Calculated properties

Compound	Space group	Method	Calculated E_gap [eV]
tetragonal YGe2TaO8	I-4m2, No. 119	GGA-PBEsol	3.65